First-principles data

formula; symmetry; case; functional; result
GaSb0.378P0.622; F-43m; random alloy; r2SCAN+rVV10; "mixing enthalpy 54.2 meV atom⁻¹; interaction parameter Ω 0.461 eV per shared site; density 4.89 g/cm³; unit-cell volume increase over the Vegard value -0.3 %"
Cd0.636Zn0.364S; F-43m, no. 216; random solid solution; DFT-r2SCAN; "mixing enthalpy 14.5 meV atom⁻¹; interaction parameter Ω 0.126 eV per shared site; density 4.58 g/cm³; unit-cell volume increase over the Vegard value -0.3 %"
LaLu0.75Sc0.25O3; Pnma; random alloy; DFT-r2SCAN; "mixing enthalpy 5.4 meV atom⁻¹; interaction parameter Ω 0.144 eV per shared site; density 7.64 g/cm³; unit-cell volume increase over the Vegard value 0.1 %"
V1.25Nb0.75O5; C2/c; random alloy; DFT-r2SCAN; "mixing enthalpy 12.8 meV atom⁻¹; interaction parameter Ω 0.191 eV per shared site; density 4.63 g/cm³; unit-cell volume increase over the Vegard value 0.5 %"
ZnSe0.378Te0.622; F-43m, no. 216; random solid solution; r2SCAN+rVV10; "mixing enthalpy 17.8 meV atom⁻¹; interaction parameter Ω 0.152 eV per shared site; density 5.61 g/cm³; unit-cell volume increase over the Vegard value -0.1 %"
Ta0.267V0.733B; Cmcm, no. 63; random solid solution; DFT-r2SCAN; "mixing enthalpy 44.0 meV atom⁻¹; interaction parameter Ω 0.450 eV per shared site; density 8.30 g/cm³; unit-cell volume increase over the Vegard value 1.2 %"
Ti0.25Cr0.75B2; P6/mmm, no. 191; random solid solution; DFT-r2SCAN; "mixing enthalpy 15.6 meV atom⁻¹; interaction parameter Ω 0.250 eV per shared site; density 5.03 g/cm³; unit-cell volume increase over the Vegard value -0.1 %"
Zn0.5Mg0.5SiN2; Pna21, no. 33; random solid solution; DFT-r2SCAN; "mixing enthalpy -1.0 meV atom⁻¹; interaction parameter Ω -0.016 eV per shared site; density 4.02 g/cm³; unit-cell volume increase over the Vegard value 0.0 %"
Rh0.5Pd0.5Si; Pnma, no. 62; random solid solution; DFT-r2SCAN; "mixing enthalpy -27.2 meV atom⁻¹; interaction parameter Ω -0.218 eV per shared site; density 7.74 g/cm³; unit-cell volume increase over the Vegard value 0.1 %"
LaTi0.25Rh0.75O3; Pnma; random alloy; r2SCAN+U; "mixing enthalpy -25.2 meV atom⁻¹; interaction parameter Ω -0.673 eV per shared site; spin magnetisation per atom 0.00 μB per atom; density 7.28 g/cm³; unit-cell volume increase over the Vegard value 0.4 %"
Hf1.524Ti0.476Cu; I4/mmm, no. 139; random solid solution; DFT-r2SCAN; "mixing enthalpy 17.5 meV atom⁻¹; interaction parameter Ω 0.145 eV per shared site; density 11.16 g/cm³; unit-cell volume increase over the Vegard value 0.4 %"
Cu2ZnSi0.25Ge0.75S4; Pmn21, no. 31; random solid solution; DFT-r2SCAN; "mixing enthalpy 0.6 meV atom⁻¹; interaction parameter Ω 0.027 eV per shared site; density 4.32 g/cm³; unit-cell volume increase over the Vegard value 0.0 %"